Computed values

HfO2 on Si(110) with an interfacial SiO2 layer, O atom (bonded to 1 Si at 1.64 Å and 2 Hf at 2.11 to 2.20 Å; at the SiO2/HfO2 interface nearest the channel's lower face) in a stack / HSE06 (remark: one small model of the interface) / intrinsic-atomic-orbital (IAO) charge of O (ground state) -0.85 e